DFT results

non-crystalline InGaZnO4, O atom (bonded to 2 Ga and 1 Zn; 2.61 Å from the defect) at interstitial H (charge -1; as H on metal; nearest metals Zn at 1.7 Å, Zn at 1.7 Å, Ga at 2.8 Å, Zn at 3.4 Å and Ga at 3.5 Å)
functional: r²SCAN
remark: such values missed their lab check; a learned potential made the glass; usually not the lowest form at this charge; includes a lasting rearrangement of the glass
quadrupole coupling C_Q of ¹⁷O: 4.26 MHz
field-gradient asymmetry η: 0.15